Simulation summary

r²SCAN gives orthorhombic TaMgN2 in No. 63 a volume per atom of 10 Å3/atom.